1. ZrTiSe2Te2 (Pm), As substituting for Se (next to 2 Ti and 1 Zr), 1 in 8: PET-OMAD-S (machine-learned potential) (remark: doubtful: it includes the strain energy of another functional's geometry) substitution energy E_sub 1.41 eV
2. layered hexagonal AlN (P63/mmc), (10-10) surface, 11.5 Å film: GGA-PBE γ_surf 1.84 J m⁻²